Simulation summary

r2SCAN+rVV10 with HSE06 band edges gives a bilayer with GeS on top of PdS₂ (remark: this method failed a lab check: barrier for holes) a hole barrier from the lower sheet into the upper of -0.651 eV.
r2SCAN+rVV10 with HSE06 band edges predicts that Mo0.5W0.5Se2 on PbI2 (remark: this method failed a lab check: barrier for holes) has a hole barrier from the lower sheet into the upper of -1.36 eV.
r2SCAN+rVV10 with HSE06 band edges gives PtS2 on BiOI (remark: this method failed a lab check: barrier for holes) a hole barrier from the lower sheet into the upper of 0.0827 eV.
r2SCAN+rVV10 with HSE06 band edges gives a bilayer with WSe₂ on top of HfNCl (remark: this method failed a lab check: barrier for holes) a hole barrier from the lower sheet into the upper of -2.24 eV.
r2SCAN+rVV10 with HSE06 band edges gives AlOCl on WSTe (remark: this method failed a lab check: barrier for holes) a hole barrier from the lower sheet into the upper of 4.34 eV.
r2SCAN+rVV10 with HSE06 band edges gives a bilayer with PtSTe on top of InSe (remark: this method failed a lab check: barrier for holes) a hole barrier from the lower sheet into the upper of -1.45 eV.
r2SCAN+rVV10 with HSE06 band edges predicts that a bilayer with SnO on top of Bi₂Te₂S (remark: this method failed a lab check: barrier for holes) has a hole barrier from the lower sheet into the upper of 0.517 eV.
r2SCAN+rVV10 with HSE06 band edges gives a bilayer with LaOCl on top of MoSi₂N₄ (remark: this method failed a lab check: barrier for holes) a hole barrier from the lower sheet into the upper of 2.11 eV.